| formula | symmetry | case | theory | remark | result |
|---|---|---|---|---|---|
| manganese chromium oxide MnCr2O4 | I4_1md | neutral Cr monovacancy, supercell of 28 atoms | BLYP | doubtful: the moment doesn't fit the electron count, so bands are partly filled on this k-mesh | net spin magnetic moment per cell 1.678 μB; largest atomic spin magnetic moment 4.209 μB |
| ordered Sn0.125Ge0.25Si0.625 | R3m | substitutional In on the Sn site, 1/4 substitution | PBE+rVV10L | doubtful | net spin magnetic moment per cell 0.009 μB; largest atomic spin magnetic moment 0.001 μB |
| NaLiTaNbO6 | R3 | Ni substituting for Li, 1 in 4 | PBE | - | net spin magnetic moment per cell 1.005 μB; largest atomic spin magnetic moment 1.161 μB |
| manganese rhodium oxide MnRh2O4 | Fd-3m | neutral Mn monovacancy, supercell of 28 atoms | PBEsol | doubtful: the moment doesn't fit the electron count, so bands are partly filled on this k-mesh | net spin magnetic moment per cell 5.332 μB; largest atomic spin magnetic moment 4.155 μB |
| CoCO3 | R-3c | Fe substituting for Co, 1 in 8 | PBEsol | doubtful: the moment doesn't fit the electron count, so bands are partly filled on this k-mesh | net spin magnetic moment per cell 1.403 μB; largest atomic spin magnetic moment 3.638 μB |
| Ga2Al2SiO8 | Cm | Zn substituting for Al (6-fold site), 1 in 4 | PBE | doubtful | net spin magnetic moment per cell 0.999 μB |
| LaCoO3 | R-3c | Fe substituting for Co, 1 in 8 | PBEsol | - | net spin magnetic moment per cell 10.2 μB; largest atomic spin magnetic moment 2.939 μB |
| β-CrPO4 | Cmcm | substitutional Sn on the P site, 25% Sn doping | r²SCAN | not the ground state | net spin magnetic moment per cell 11 μB; largest atomic spin magnetic moment 2.835 μB |
| GaAl2As3 | P3m1 | neutral As vacancy (next to 3 Al and 1 Ga), 24-atom cell | PBEsol+D3 | doubtful: the moment doesn't fit the electron count, so bands are partly filled on this k-mesh | net spin magnetic moment per cell 0.822 μB; largest atomic spin magnetic moment 0.143 μB |
| barium strontium titanium oxide BaSrTi2O6 | Pm | substitutional vanadium on the Ti site (site 2 of 2), 25% V doping | PBEsol | doubtful: the moment doesn't fit the electron count, so bands are partly filled on this k-mesh | net spin magnetic moment per cell 0.754 μB; largest atomic spin magnetic moment 0.556 μB |
| indium aluminum gallium oxide InAl2GaO6 | R3 | neutral In monovacancy, supercell of 40 atoms | PBE | - | net spin magnetic moment per cell 3 μB; largest atomic spin magnetic moment 0.429 μB |
| indium antimonide InSb | - | neutral Sb monovacancy, supercell of 32 atoms | PBE | doubtful | net spin magnetic moment per cell 0.223 μB; largest atomic spin magnetic moment 0.020 μB |
| cubic perovskite SrCrO3 | - | neutral O monovacancy, supercell of 40 atoms | PBE | - | net spin magnetic moment per cell 0.000 μB; largest atomic spin magnetic moment 1.597 μB |
| wurtzite AlN | P63mc | Pb substituting for Al, under +1% of biaxial strain in the (0001) plane, 6.25% Pb | revTPSS | - | net spin magnetic moment per cell 1 μB; largest atomic spin magnetic moment 0.170 μB |
| ordered Mg0.5Zn0.5Te | R3m | neutral Zn monovacancy (site 1 of 2), supercell of 32 atoms | PBEsol | doubtful: the moment doesn't fit the electron count, so bands are partly filled on this k-mesh | net spin magnetic moment per cell 1.308 μB; largest atomic spin magnetic moment 0.142 μB |
| β-Si3N4 | P6_3/m | neutral Si monovacancy, supercell of 28 atoms | PBE | doubtful | net spin magnetic moment per cell 3.999 μB; largest atomic spin magnetic moment 0.620 μB |
| Br2 Cl1 La1 | Pm | substitutional Ca on the La site (next to 7 Br and 2 Cl), 25% Ca doping | r²SCAN | - | net spin magnetic moment per cell 1 μB; largest atomic spin magnetic moment 0.312 μB |
| barium lanthanum gallium oxide BaLaGaO4 | P2_12_12_1 | substitutional Cd on the Ga site, 1/4 substitution | PBE | - | net spin magnetic moment per cell 0.999 μB; largest atomic spin magnetic moment 0.219 μB |
| gold bromide AuBr | - | substitutional Te on the Br site in a sheet, 12.5% Te doping | AM05 | doubtful: the moment doesn't fit the electron count, so bands are partly filled on this k-mesh | net spin magnetic moment per cell 0.714 μB; largest atomic spin magnetic moment 0.369 μB |
| lead aluminum tantalum oxide Pb2AlTaO6 | P4/mmm | substitutional N on the O site (next to 1 Al and 1 Ta), 1/18 substitution | PBEsol | doubtful: the moment doesn't fit the electron count, so bands are partly filled on this k-mesh | net spin magnetic moment per cell 0.833 μB; largest atomic spin magnetic moment 0.504 μB |
| ordered Ga0.5Al0.5N | Cm | neutral Al monovacancy (site 1 of 2), -3.6% equibiaxial strain in (100) ∥ {0001}_hex, supercell size: 32 atoms | r2SCAN+D4 | - | net spin magnetic moment per cell 3 μB; largest atomic spin magnetic moment 0.542 μB |
| B1 N1 | P-6m2 | substitutional C on the N site (site 1 of 2), 3.12% C doping | rVV10 | - | net spin magnetic moment per cell 1 μB; largest atomic spin magnetic moment 0.210 μB |
| Sr2MgReO6 | Fm-3m | N substituting for O, 1 in 24 | r²SCAN | - | net spin magnetic moment per cell 3 μB; largest atomic spin magnetic moment 0.421 μB |
| ordered In0.5Al0.5N | R-3m | neutral In monovacancy, supercell of 28 atoms | TPSS | doubtful: the moment doesn't fit the electron count, so bands are partly filled on this k-mesh | net spin magnetic moment per cell 2.701 μB; largest atomic spin magnetic moment 0.189 μB |
| manganese oxide Mn3O4 | I4_1/amd | substitutional Zn on the Mn site (site 1 of 2), 16.7% Zn doping | PBE | not the ground state | net spin magnetic moment per cell 21 μB; largest atomic spin magnetic moment 3.764 μB |
| β-GaS | P6_3/mmc | substitutional Hg on the Ga site, 25% Hg doping | LDA (VWN) | doubtful | net spin magnetic moment per cell 0.199 μB; largest atomic spin magnetic moment 0.112 μB |
| ordered Hf0.5Zr0.5O2 | P-4m2 | neutral Zr monovacancy, supercell of 24 atoms | PBE | - | net spin magnetic moment per cell 4 μB; largest atomic spin magnetic moment 0.574 μB |
| gallium phosphide GaP | - | neutral P monovacancy, supercell of 32 atoms | r²SCAN | - | net spin magnetic moment per cell 0.995 μB; largest atomic spin magnetic moment 0.064 μB |
| As1 B6 | R-3m | substitutional Se on the As site, 1/4 substitution | PBEsol | doubtful | net spin magnetic moment per cell 0.219 μB; largest atomic spin magnetic moment 0.032 μB |
| Ga1 In3 S1 Se3 | P3m1 | substitutional Hg on the Ga site, ε_biaxial = -1.6%, strain plane (0001) in the ordered-cell basis, doping level 1/4 | PBEsol+D3(BJ) | doubtful | net spin magnetic moment per cell 0.000 μB; largest atomic spin magnetic moment 0.000 μB |
| tin selenide SnSe2 | - | substitutional Bi on the Sn site in a sheet, 25% Bi doping | r²SCAN | doubtful | net spin magnetic moment per cell 0.125 μB; largest atomic spin magnetic moment 0.013 μB |
| hafnium tin sulfide HfSnS4 | P3m1 | substitutional P on the S site (site 1 of 4), 1/16 substitution | HSEsol | doubtful | net spin magnetic moment per cell 0.013 μB; largest atomic spin magnetic moment 0.003 μB |